First-principles data

Sr5CrN5 (strontium chromium nitride) in C2/m by r²SCAN → shear modulus 27.3 GPa, Young's modulus 68.9 GPa, Poisson ratio 0.26, density 3.96 g/cm³, hydrostatic bulk modulus 47.5 GPa, universal anisotropy index 0.76